bare W<sub>2</sub>N(001) crystallizing in the tetragonal β-Mo<sub>2</sub>N type, ordered monolayer of the amine C18H39N (R-NH2 → RNH2*, R = octadecyl) by rev-vdW-DF2 (remark: not checked against measurements; the uncoated surface has a lower, rebuilt form; a small difference, which magnifies errors) => ΔE<sub>rxn</sub> per additional molecule for a coverage change from 3.64 to 5.46 nm⁻² (exothermic if negative) -2.3 eV
4H-SiC(0001), with one OH on each top Si atom, ordered monolayer of the aminosilane C16H37NSi (O-H* + R-SiMe2(NMe2) → O-SiMe2R* + HNMe2, R = dodecyl) by optB88-vdW on rev-vdW-DF2 geometries (remark: not checked against measurements; on the hexagonally stacked one of this polytype's two terraces; a small difference, which magnifies errors) => ΔE<sub>rxn</sub> per additional molecule for a coverage change from 2.04 to 2.44 nm⁻² (exothermic if negative) -0.2 eV
clean Ni(111) single-crystal surface, ordered monolayer of the amine C8H19N (R-NH2 → RNH2*, R = octyl) by rev-vdW-DF2 (remark: not checked against measurements; a small difference, which magnifies errors; at one density or more, not every molecule is bonded to the surface) => ΔE<sub>rxn</sub> per additional molecule for a coverage change from 4.81 to 5.50 nm⁻² (exothermic if negative) -0.9 eV
bare tetragonal SrTiO3(001), TiO2-ended, ordered monolayer of the sulfonic acid C8H18O3S (R-SO3H → RSO3* + H*, R = octyl, H* on a surface anion) by r2SCAN+rVV10 on rev-vdW-DF2 geometries (remark: not checked against measurements; a small difference, which magnifies errors) => ΔE<sub>rxn</sub> per additional molecule for a coverage change from 2.20 to 3.30 nm⁻² (exothermic if negative) -3.7 eV, ΔE<sub>rxn</sub> per additional molecule for a coverage change from 3.30 to 4.95 nm⁻² (exothermic if negative) -1.5 eV